Crystal, Space group, Case, expt., Theory, Result
cristobalite-type germanium dioxide, "P41212, #92", -, "a = 4.99, c = 7.06 Å (α-cristobalite type)", r2SCAN, lattice parameter along the a axis 4.980 Å; cell parameter along the c axis 7.124 Å
Li2TiTeO6, R3, "Pb substituting for Li (3-fold site), 1 in 8", -, r2SCAN, lattice parameter along the a axis 5.201 Å; cell parameter along the c axis 13.45 Å; average nearest-neighbor distance at the 3-coordinate dopant site 2.319 Å; volumetric strain based on volume per atom 6.689 %
Mg5RhAg, "P4/mmm, #123", "lead dopant on a silver site (Pb_Ag), 1 out of 4", -, r2SCAN, lattice parameter along the a axis 4.532 Å; cell parameter along the c axis 6.820 Å; average nearest-neighbor distance at the 12-coordinate dopant site 3.121 Å; volumetric strain based on volume per atom 1.895 %
ThPtIn, "P-62m, #189", -, "a = 7.535 Å (Fe2P type, along a)", r2SCAN, lattice parameter along the a axis 7.592 Å; cell parameter along the c axis 4.197 Å
Zr6InAl, "Pm-3, #200", -, -, r2SCAN, lattice parameter along the a axis 5.594 Å
ZrTi4Mn, C2/m, -, -, r2SCAN, lattice parameter along the a axis 9.631 Å; unit-cell parameter b 4.483 Å; cell parameter along the c axis 5.538 Å; density 5.555 g/cm^3; average nearest-neighbor distance 2.561 Å; conventional-cell β 122.4 deg
YCuZn, "P31m, #157", -, -, r2SCAN, lattice parameter along the a axis 7.029 Å; cell parameter along the c axis 3.900 Å
BaCaZn2Sn2, "P-3m1, #164", -, -, r2SCAN, lattice parameter along the a axis 4.635 Å; cell parameter along the c axis 9.012 Å